Formula	Symmetry	Case	Theory	Remark	Result
Zr5Sn3Si	P63/mcm	r2SCAN lattice parameters and atomic positions	r2SCAN + spin-orbit coupling + Boltzmann transport with a constant relaxation time	the same calculation in r2SCAN missed its lab check on Hall coefficients for a constant mean free path; so anisotropic that a polycrystal's value can lie far from the mean	weak-field ordinary Hall coefficient at 295 K with the magnetic field along the a axis -2.48 ×10⁻¹⁰ m³/C; low-field ordinary R_H (295 K, H ∥ c) -1.31 ×10⁻¹⁰ m³/C; directionally averaged low-field Hall coefficient R_0 at T = 295 K -2.09 ×10⁻¹⁰ m³/C
W(110) (clean surface)	-	reaction MoCl5 → MoCl5* (between the inhibitors) at a full inhibitor layer of 1-hexene (bound by BuCHCH2 → C6H11* + ½ H2; 3.4 per nm²), supercell area 1.48 nm², p_gas = 10 Pa	transition-state theory on r2SCAN+rVV10	not checked against measurements; from a constrained structure, not a true saddle; the adsorbed precursor is ionized, so this holds only at about one per cell; the inhibitors move aside, over an unknown barrier; the top may be a constrained point on the way into the layer; with estimated vibrations	log10(net TOF / s⁻¹) at 250 °C, without competing reactions 4.1; log10(net TOF / s⁻¹) at 400 °C, without competing reactions 4.1; log10(net TOF / s⁻¹) at 550 °C, without competing reactions 4.0
regular Si-O bond near the interface of SiO2 on the polar faces of Al0.25Ga0.75N	-	1.6 Å into the amorphous SiO2 from interface 1, the metal face, (0001), of Al0.25Ga0.75N against SiO2, total charge 0, reaction: Si-O + H2 → Si-H + H-O	r²SCAN	one path at one site in one model; may include a change elsewhere in the stack; not checked against measurements	initial-state energy relative to the isolated neutral site and gas-phase H2 0.02 eV; saddle-point energy relative to the neutral site and H2 at infinite separation 1.25 eV; formation energy of the final state from the neutral site and gas-phase H2 -0.28 eV
the gas-phase ion-pair formation e⁻ + RuCl(CO)3 → Ru(CO)3⁺ + Cl⁻ + e⁻	-	-	CCSD(T)//ωB97X-D3(BJ)	not checked against measurements	thermodynamic threshold energy at 0 K 7.44 eV
dissociation of adsorbed SiH3SiH2SiH2 into adsorbed SiH3SiH2 and SiH2 on the Si-terminated NbSi2(10-12) surface	-	-	harmonic transition-state theory on RPBE//rev-vdW-DF2	-	decadic logarithm of the forward rate coefficient in s⁻¹ at 200 °C 11.0; decadic logarithm of the forward rate coefficient in s⁻¹ at 300 °C 11.6; decadic logarithm of the forward rate coefficient in s⁻¹ at 400 °C 11.9; log10 of the site-normalized backward rate constant in s⁻¹ at unit coverages, 300 °C 6.9
oxygen vacancy near the a-ZrO2/a-SiO2 interface	-	3.1 Å deep in a-SiO2 from interface 1, bonded to 2 Si, for E_F at the valence band edge of a-ZrO2 and O2 molecules as the reservoir	r²SCAN	one site in one model; not checked against measurements	formation energy of the defect with charge q = +2 2.11 eV; formation energy of the defect with charge q = +1 4.55 eV; formation energy of the defect with charge q = 0 6.18 eV
(101) face of alpha-cristobalite SiO2 carrying 4.9 hydroxyls per square nanometre as single silanols	-	N atom (in C6H20InN3; bonded to 2 C and In; accepting an H bond from O) of reacted In(NMe2)3 (turned into C6H20InN3 (with H2 from the slab, on O)), at a coverage of 0.61/nm²	PBEsol ΔSCF on r2SCAN+rVV10 geometries	not checked against measurements; other products may be lower	core-level N 1s binding-energy shift (relative to N bonded to 2 C and In in gaseous In(NMe2)3) 0.83 eV
GaN	-	niobium substitutional on gallium (NbGa), +2 charge state, 1 × 10²⁰ defects per cm³, excluding scattering by free carriers, isotropic average	PBEsol (partly with r2SCAN force constants) + T-matrix and Boltzmann transport	the same calculation in r2SCAN missed its lab check on dopants that give free carriers; from a small supercell, whose images affect the defect strongly	κ_lat at room temperature with the defects modeled as pure mass disorder 195 W/mK
m-ZrO2	-	arsenic substitutional on zirconium (AsZr), charge 0, spin 1/2, about C1 symmetry, nucleus: O with 1 As at 1.78 Å and 2 Zr at 2.18 to 2.25 Å, 1.78 Å from the atom with the most spin	DD-PBE0 on HSE06 geometries	this charge is never the stable one	Fermi contact hyperfine coupling a_iso of ¹⁷O -37.9 MHz; electron–nuclear dipolar coupling constant T for ¹⁷O (A∥ = A_iso + 2T) -15.6 MHz; ¹⁷O nuclear quadrupole coupling e²Qq/h -7.17 MHz; integrated spin magnetization in the atom's Voronoi volume 0.089 electrons
beta-Si3N4	P63/m	interstitial O, net spin 1 μB at charge -1 and 0 μB at charge -2	HISS	one charge is never the lowest (negative U); this method missed its lab check	(1-/2-) level relative to the valence band maximum 2.86 eV; (1-/2-) level's depth below the conduction band minimum 3.77 eV
3C-SiC (F-43m) with Sb on 0.926% of the C sites (4.5×10²⁰ cm⁻³)	-	periodic array of neutral dopants, at the undoped r2SCAN lattice, no spin-orbit coupling	r²SCAN	not checked against measurements	doping-induced shift of the lowest VBM-derived level -0.154 eV; lowest-sublevel spectral weight of the split valence band edge E_v 42 %; dopant-induced energy shift of the second-lowest-lying state split from the valence-band edge 0.148 eV; spectral weight carried by the second-lowest component of the split valence band maximum 55 %
AlCl2 adsorbed on Al/Ni-terminated NiAl(110)	-	-	rev-vdW-DF2	-	shortest Al–Ni bond length between adsorbate and surface 2.43 Å; minimum Al-Al bond length between adsorbate and surface 2.82 Å; shortest Cl–Al bond length between adsorbate and surface 2.63 Å; max. Al-Cl bond length (adsorbate) 2.22 Å
O vacancy near the interface of SiO2 on polar 4H-SiC surfaces	-	0.4 Å into the amorphous SiO2 from interface 2, the C face, (000-1), of 4H-SiC against SiO2, total charge +1, reaction: among the atoms of Si-H-C, a step that breaks C-H and forms C-Si and O-H	r²SCAN	one path at one site in one model; a more direct path may be much lower; more than one step, with one saddle converged; the products have a lower arrangement; only H's modes are counted; not checked against measurements	zero-point vibrational energy (ZPVE) correction to the forward barrier height, with H -0.134 eV; zero-point correction to the forward migration or reaction barrier for ²H -0.095 eV; zero-point energy correction to the reverse barrier for hydrogen -0.157 eV; zero-point shift of the backward barrier, ²H -0.111 eV; change in reaction energy due to zero-point energy, for hydrogen 0.023 eV; ZPE correction to ΔE_rxn with D in place of H 0.016 eV
SiC	F-43m	stretched along [110], otherwise unconstrained	r²SCAN	-	tensile Cauchy stress σ at a strain of 15% 47.4 GPa; tensile Cauchy stress σ at a strain of 17.5% 51.1 GPa; tensile Cauchy stress σ at a strain of 20% 53.7 GPa; tensile Cauchy stress σ at a strain of 22.5% 55.3 GPa; tensile Cauchy stress σ at a strain of 25% 56.3 GPa; tensile Cauchy stress σ at a strain of 27.5% 56.8 GPa
gas-phase CClBrI fragmenting into CClBr and atomic iodine	-	-	PBE0-D3(BJ)//ωB97X-D3(BJ)	not checked against measurements	energy required to break the bond at T = 0 K 1.91 eV
the gas-phase ion-pair formation e⁻ + NHEt → NEt⁺ (rearranged) + H⁻ + e⁻	-	parent molecule: ethylaminyl radical	ωB97M-V//ωB97X-D3(BJ)	not checked against measurements	thermodynamic threshold energy at 0 K 9.75 eV
a-In-Ga-O (cation ratio In:Ga = 3:1)	-	O atom (bonded to 2 In and 1 Ga; 3.90 Å from the defect) at interstitial H (charge -1; as a hydroxyl; nearest metals In at 2.6 Å, In at 2.7 Å, In at 2.8 Å, In at 2.9 Å and In at 3.1 Å)	LAK on r2SCAN geometries	such values missed their lab check; a learned potential made the glass; it may ionize in a larger cell; metals trap two of the electrons, and in HSE06 such forms are almost never as stable as charge +1	¹⁷O QCC (C_Q) 5.02 MHz
bare Si(001)-(2×1) surface, biaxial strain +1.5%	-	reaction SiH3CH3(g) → SiH2CH3* + H* (dissociative adsorption) at the two atoms of one dimer (bare Si and bare Si), surface cell area 2.44 nm²	HSE06-D3(BJ)//r2SCAN+rVV10	not checked against measurements	adsorption energy before reaction, E(adsorbed) − E(separated) -0.67 eV; reaction energy relative to the separated reactants -2.44 eV
layered hexagonal (held flat) GaN with Sc on 33.3% of the cation sites	-	clamped to the wurtzite phase's (0001) plane at +3% biaxial strain, one quasi-random Ga32Sc16N48 cell	LDA	not checked against measurements	relative energy with respect to the wurtzite film 159.6 meV per formula unit
gas-phase HfH2Cl2 fragmenting into HfH2Cl and atomic chlorine	-	-	PBE0-D3(BJ)//ωB97X-D3(BJ)	not checked against measurements	energy required to break the bond at T = 0 K 5.47 eV
a-In–Ga–Zn–O with cation ratio In:Ga:Zn = 4:2:3	-	O atom (neighbours In at 2.07 Å (which has 5 O), In at 2.12 Å (6 O), In at 2.14 Å (6 O)), quenched, defect-free, sample ID 3	LAK ΔSCF on r2SCAN geometries	not checked against measurements; a learned potential made the glass	O 1s core-level binding energy shift relative to the O average in the defect-free film -0.74 eV
SiO2-on-silicon system with (001) substrate orientation	-	O atom (bonded to 2 Si at 1.62 to 1.66 Å with an angle of 156°; 2.5 Å from the defect's centre; 0.3 Å into the amorphous SiO2 from the interface) at an O vacancy (charge 0; 0.5 Å into the amorphous SiO2 from the interface) in a stack	r2SCAN ΔSCF on HSE06 geometries	atoms' shifts narrowly missed their lab check; one small model of the interface	O 1s binding energy shift relative to the average inside the defect-free amorphous SiO2 -1.25 eV
Ru	P63/mmc	unsupported Ø 0.94 nm nanowire with [2-1-10] axial orientation, made, 14 atoms per unit cell	RPBE on rescaled r2SCAN geometries	functionals differ widely on its moments; its moments gain little, and may vanish with more k-points	Fermi-level DOS per atom 1.75 states/(eV atom)
amorphous InGaZnO4 cooled from the melt at 3 K/ps	-	Zn atom (bonded to 5 O; 3.75 Å from the defect) at an O vacancy holding one H (charge -1; as H on metal; the missing O was bonded to 2 In, 1 Ga and 1 Zn; nearest metals Zn at 1.7 Å, Ga at 1.7 Å, In at 2.0 Å, In at 2.3 Å and Zn at 3.2 Å)	HSE06 on r2SCAN geometries	such values missed their lab check; a learned potential made the glass; it may ionize in a larger cell; metals trap two of the electrons, and in HSE06 such forms are almost never as stable as charge +1; the sign means little, as η is near 1	⁶⁷Zn quadrupole coupling C_Q (eQV_zz/h) -13.4 MHz